Calculated properties

transition-state theory on r2SCAN+rVV10 predicts that the reaction Mo(CO)6 → Mo(CO)5* + CO on chlorinated monoclinic HfO2(-111), with 2.3 terminal Cl and 6.9 bridging Cl per nm² (1.31 nm² cell, gas at 10 Pa) (remark: this method missed its lab check on sticking probabilities; includes the strain of a crowded layer) has a Arrhenius activation energy of the reaction from the adsorbed state (250 °C) of 1.47 eV, a log10 of the prefactor of the reaction from the adsorbed state in s⁻¹ (250 °C) of 14.0, a log10 of the rate constant of the reaction from the adsorbed state in s⁻¹ (250 °C) of -0.2, a log10 of the reverse rate constant in s⁻¹ (250 °C) of 7.7 and a log10 of the reaction probability per collision (250 °C) of -13.3.
transition-state theory on r2SCAN+rVV10 gives the reaction [CH3S]* + Ru(tmm)(CO)3 → [CH3S]Ru(tmm)(CO)2* + CO (Ru(tmm)(CO)3 = tricarbonyl(trimethylenemethane)ruthenium) at a full inhibitor layer of methanethiol (bound by MeSH → CH3S* + ½ H2; 6.1 per nm²) on bare Cu(111) surface (1.48 nm² slab cell, gas phase at 10 Pa) (remark: not checked against measurements; an unconfirmed saddle; with estimated vibrations) a log10 of the prefactor of the reaction from the adsorbed state in s⁻¹ (250 °C) of 12.6, a log10 of the rate constant of the reaction from the adsorbed state in s⁻¹ (250 °C) of -6.1 and a log10 of the reaction probability per collision (250 °C) of -19.9.
transition-state theory on rev-vdW-DF2//r2SCAN+rVV10 gives tricarbonyl(trimethylenemethane)ruthenium adsorbed on a full inhibitor layer of benzenethiol (bound by PhSH → C6H5S* + ½ H2; 1.9 per nm²), less one molecule per cell, on bare Ru(0001) (1.57 nm² cell, gas at 10 Pa) (remark: not checked against measurements; with estimated vibrations) a log10 of the equilibrium fractional coverage by the intact molecule, ignoring reactions (250 °C) of 0.0.
ωB97M-V//r2SCAN+rVV10 gives tricarbonyl(trimethylenemethane)ruthenium adsorbed on OH-terminated α-cristobalite SiO₂(101) (single silanols, 4.9 OH/nm²) (lateral cell area: 1.63 nm²) (remark: not checked against measurements) a molecular adsorption energy (negative if bound) of -0.59 eV.
r2SCAN+rVV10 predicts that the reaction Ru(EtCp)* + H2 → RuH* + EtCpH on TiN(111), with a full layer of O in the places of the next N, and H on one O in three, carrying the product of O-H* + Ru(EtCp)2 → O-Ru(EtCp)* + EtCpH (0.93 nm² cell) (remark: not checked against measurements; a structure isn't fully relaxed; the precursor's own reaction is doubtful) has a reaction energy (from the separated reactants to the adsorbed products) of 0.52 eV, a reaction energy (from the separated reactants to the separated products) of 2.70 eV and a desorption energy of the gaseous product of 2.17 eV.
transition-state theory on rev-vdW-DF2//r2SCAN+rVV10 predicts that the reaction [C4H10O3P]* + Ru(tmm)(CO)3 → [C4H10O3P]Ru(tmm)(CO)2* + CO (Ru(tmm)(CO)3 = tricarbonyl(trimethylenemethane)ruthenium) at a full inhibitor layer of butylphosphonic acid (bound by BuPO3H2 + OH* → PC4H10O3* + H2O; 3.4 per nm²), less one molecule per cell, on amorphous MoO₃ slab with a surface OH density of 4.1 per nm², modeling the native oxide on molybdenum (1.46 nm² slab cell, gas phase at 10 Pa) (remark: not checked against measurements; a structure isn't fully relaxed; from a constrained structure, not a true saddle; its electronic state is in doubt; may be too low, as electrons probably enter the slab's coarsely sampled conduction band; one patch of a glass that a learned potential made; the reference layer relaxed to a lower form; with estimated vibrations) has a log10 of the net rate per site in s⁻¹, ignoring competing reactions (150 °C) of -16.3, a log10 of the net rate per site in s⁻¹, ignoring competing reactions (250 °C) of -13.3 and a log10 of the net rate per site in s⁻¹, ignoring competing reactions (350 °C) of -11.2.
r2SCAN+rVV10 predicts that the reaction MoCl5 → MoCl4* + Cl* at a full inhibitor layer of butanethiol (bound by BuSH → C4H9S* + ½ H2; 7.0 per nm²), less one molecule per cell, on bare Rh(111) surface (lateral cell area: 0.99 nm²) (remark: an inhibitor lifts off the surface, over an unknown barrier; includes a rearrangement of the surface; r2SCAN+rVV10's magnetism here may be an artefact; the inhibitors move aside, over an unknown barrier; the reference layer relaxed to a lower form) has a Bader charge of the reacting Mo atom at the transition state of 1.59 e and a Bader charge of the reacting Cl atom at the transition state of -0.41 e.
r2SCAN+rVV10 predicts that the reaction C3H7O* → C3H6O + H* at a full inhibitor layer of isopropanol (bound by iPrOH → C3H7O* + ½ H2; 4.0 per nm²) on bare W(110) surface (lateral cell area: 1.48 nm²) has a C-H distance at the transition state (a bond that the reaction breaks) of 1.52 Å and a lower bound on the transition state's imaginary frequency of 994 cm-1.
transition-state theory on HSE06-D3(BJ)//r2SCAN+rVV10 gives the reaction O-H* + MoO2Cl2 → O-MoO2Cl* + HCl at a full inhibitor layer of aniline (bound by aniline + OH* → C6H6N* + H2O; 3.6 per nm²), less one molecule per cell, on OH-covered wurtzite CoO(0001) (5.7 bridging OH/nm²) as a model for the native oxide on Co (1.40 nm² slab cell, gas phase at 10 Pa) (remark: not checked against measurements; the reference layer relaxed to a lower form; with estimated vibrations) a log10 of the rate constant of the reaction from the adsorbed state in s⁻¹ (400 °C) of 2.9.
ωB97M-V//r2SCAN+rVV10 predicts that the reaction Mo(NtBu)2(NMe2)* + H2 → MoH(NtBu)2* + HNMe2 on β-Si3N4(0001) with 6.0 OH and 6.0 NH per nm², carrying the product of O-H* + Mo(NtBu)2(NMe2)2 → O-Mo(NtBu)2(NMe2)* + HNMe2 (lateral cell area: 1.50 nm²) (remark: not checked against measurements; the precursor's own reaction is doubtful; the reference surface relaxed to a lower form; the slab has a lower form) has a transition-state energy (relative to the separated reactants) of 1.48 eV, a reaction energy (from the separated reactants to the adsorbed products) of -0.35 eV, a reaction energy (from the separated reactants to the separated products) of 0.72 eV and a desorption energy of the gaseous product of 1.08 eV.
RPBE//r2SCAN+rVV10 gives an inhibitor layer of (dimethylamino)dimethyl(3,3,3-trifluoropropyl)silane (bound by SiMe2(C2H4CF3)(NMe2) → SiC7H15NF3* + ½ H2) on bare Mo(110) surface (lateral cell area: 1.54 nm²) (remark: r2SCAN+rVV10 missed its lab check on layers' densities and losses) a reaction energy per added molecule (from 0 to 0.7 per nm²) of 0.52 eV.
r2SCAN+rVV10 predicts that the reaction O-H* + MoCl5 → O-MoCl4* + HCl at a full inhibitor layer of butanethiol (bound by BuSH + OH* → C4H9S* + H2O; 5.8 per nm²) on hydroxyl-covered hexagonal La₂O₃(0001) (OH coverage 10.0 nm⁻²) (lateral cell area: 1.20 nm²) (remark: not checked against measurements; from a constrained structure, not a true saddle; the slab has a lower form; the surface has many forms, and lower ones may exist) has a transition-state energy (relative to the separated reactants) of 3.94 eV, an activation barrier (from the adsorbed state) of 4.48 eV and a shift of the transition-state energy by the inhibitor (inhibited less uninhibited surface, each at its best site) of 7.62 eV.
transition-state theory on rev-vdW-DF2//r2SCAN+rVV10 gives the reaction MoO2Cl2 → MoO2Cl* + Cl* at a full inhibitor layer of aniline (bound by aniline → C6H6N* + ½ H2; 3.4 per nm²), less one molecule per cell, on clean tungsten-terminated WC(0001) (0.88 nm² slab cell, gas phase at 10 Pa) (remark: not checked against measurements; an upper limit; the layer has a lower form; with estimated vibrations) a log10 of the reaction probability per collision (400 °C) of 0.0.
transition-state theory on optB88-vdW//r2SCAN+rVV10 gives the reaction O-H* + CoCp2 → O-Co(C5H5)* + CpH (CoCp2 = bis(cyclopentadienyl)cobalt) on amorphous RuO₂ film on Ru(0001) bearing 3.8 OH/nm² (model of the native oxide on Ru) (1.57 nm² slab cell, gas phase at 10 Pa) (remark: r2SCAN+rVV10 missed its lab check on sticking probabilities; crowded by its periodic images; its electronic state is in doubt; one patch of a glass that a learned potential made; the adsorbed molecule is an ion) a log10 of the rate constant of the reaction from the adsorbed state in s⁻¹ (250 °C) of -4.8.